compound & symmetry & system & theory & remark & result \\
\hline
Mg$_{4}$Al$_{7}$Ge & C2 & closely spaced impurity pair & HISS & doubtful: it includes the strain energy of another functional's geometry & pair interaction energy (negative = attractive) 0.051 eV \\
Nb3Te4 & P63/m & Cd substituting for Nb, 1 in 18 & DFT-HSE06 & - & D(E) averaged from about 0.4 eV below to about 0.4 eV above E$_{F}$ 0.224 states/eV per atom \\